Computed values

LaZnGa (P63/mmc, #194) / r2SCAN / average formation energy E_f for a vacancy set 1.64 eV
VSCl (C2/m) / r2SCAN+D4 / net magnetic moment μ 0.67 μB/atom
Mg2GeO4 (Fd-3m) / a search for surface states (r2SCAN) / calculated intrusion of empty surface bands into the bulk gap 0.00 eV / calculated intrusion of filled surface bands into the bulk gap 1.47 eV / calculated portion of the bandgap spanned by surface states 1.47 eV
ZrCu2P2 (P-3m1), (0001) surface / r2SCAN / surface formation energy 0.72 J/m²
PdRh2Se4 (C2/m, #12) / r2SCAN+rVV10 / net magnetic moment μ 0.00 μB/atom
NiAs-type PtSn (P63/mmc), (10-10) surface / RPBE / ΔE_H (RPBE) -0.07 eV
La2O2(O2) (C2/m, #12) / r2SCAN / bulk modulus B0 128 GPa
Pb5MgTi2Nb2O15 (Cm) / the study of doping limits (r2SCAN, against HSE06's band edges) / p-type doping limit above the VBM 1.39 eV
Rb2TiSi6O15 (Cc, #9) / r2SCAN / shear modulus 40 GPa / tensile modulus 91 GPa
Gd2Co2Al (Immm) / r2SCAN / RMS Fermi velocity vF,rms 3.44 10⁵ m/s / plasma frequency along the a axis 4.18 eV / ωp,b 3.50 eV / ωp,c 2.63 eV
Ti6Ga2C (P4/mmm, #123), (001)-oriented surface / r2SCAN / surface formation energy 1.89 J/m²
In17CrMo3O36 (P1, #1) / r2SCAN / shear modulus 56 GPa / tensile modulus 150 GPa